{"formula": "Ba3Sr2CaPd3Ag3", "sg": "C2", "xc": "DFT-r2SCAN", "formation energy [eV per atom]": -0.43}
{"formula": "HfTa₂TiSi₂", "sg": "Pmc2₁, #26", "xc": "DFT-HSE06", "formation energy [eV per atom]": -0.73}
{"formula": "MgIrP", "sg": "P6̄2m, #189", "xc": "SCAN", "remark": "doubtful: it includes the strain energy of another functional's geometry", "formation energy [eV per atom]": -0.70}
{"formula": "VMo₄Sn", "sg": "Cmmm, #65", "xc": "mBEEF", "remark": "doubtful: it includes the strain energy of another functional's geometry", "formation energy [eV per atom]": 0.06}